First-principles data

Within r2SCAN, Al1 B2 Bi1 O6 (space group C2) is found to have a volume of 13.5 Å³/atom.
Within PBEsol, Hf2 Mn3 Ta1 (space group P$\bar{3}$m1) is found to have a volume of 14.7 Å³/atom.
Within HSE06, Cr1 O6 Sc1 Te1 (space group P321) (temperature: 300) is found to have a share of the heat-carrying phonons' scattering that is by four-phonon collisions at 300 K by the Boltzmann equation in HSE06 of 1.7 % and a free path beyond which half of the heat is carried at 300 K by the Boltzmann equation in HSE06 of 96.6 nm.
As2 Cu3 Sr1 (space group C2/m) was studied in r2SCAN, where its density equals 6.64 g/cm³, its energy above competing phases equals 5 meV/atom, its cohesive energy equals 3.71 eV/atom and its states at Fermi level equals 0.27 per eV per atom.
Within HSE06, thiospinel ZnCo$_{2}$S$_{4}$ is found to have a theoretical least direct gap of 2.49 eV.
K3Au7 (space group Cmmm) was studied in the Boltzmann equation for a metal (r2SCAN, scaled by Ziman's formula, with PBEsol's spin-orbit correction), where its phonon-limited resistivity at 77 K by Ziman's formula in r2SCAN, with any correction for spin-orbit coupling equals 7.93 μΩ cm.
Within r2SCAN, La2 Se1 Sn1 (space group I4$_{1}$/amd) (remark: without scattering by electrons; metallic, and in good metals electrons carry most of the heat; the lattice part leaves out scattering by electrons, so may be too high) is found to have a lattice thermal conductivity along a at 300 K by the Boltzmann equation in r2SCAN of 10.78 W/(m K), a lattice thermal conductivity along b at 300 K by the Boltzmann equation in r2SCAN of 10.78 W/(m K), a lattice thermal conductivity along c at 300 K by the Boltzmann equation in r2SCAN of 8.37 W/(m K), a mean lattice thermal conductivity with one isotope of each element at 300 K by the Boltzmann equation in r2SCAN of 10.20 W/(m K) and a lattice thermal conductivity in its best direction at 300 K by the Boltzmann equation in r2SCAN of 10.78 W/(m K).
Within r2SCAN+rVV10, magnesium metaborate (MgB$_{2}$O$_{4}$) (space group Pbcn) is found to have a formation energy of -2.73 eV/atom.
Ba2 O5 W1(0 0 1) surface (space group Pnma) was studied in r2SCAN, where its ionization energy equals 3.92 eV.
Cr1 Ge1 O4 (space group Cmmm) was studied in r2SCAN, where its largest atomic moment equals 1.77 μB, its magnetisation equals 0.41 T and its lead of parallel spins over the best other order equals 13 meV per magnetic atom.
F6 Sn1 Zr1 (space group P2/c) was studied in PBE0, where its static dielectric constant equals 12.3.
Within r2SCAN, Mg1 Rh4 Sc3 (space group R$\bar{3}$m) is found to have a formation energy of -0.98 eV/atom.